First-principles data

r2SCAN+rVV10 predicts that MgO:Be (rock salt, 1 Be_Mg in 16 f.u.) ((111) film at -1% biaxial strain, space group Cm, pseudocubic axes a ≤ b ≤ c) (remark: not checked against measurements; includes local shifts around the defects) has a mean Mg polar displacement along the a axis of 0.016 angstrom, an average b-axis polar displacement of magnesium atoms of 0.016 angstrom, an average polar shift of Mg in the c direction of 0.017 angstrom and a point-charge polarization with formal ionic charges of 10.9 μC cm⁻².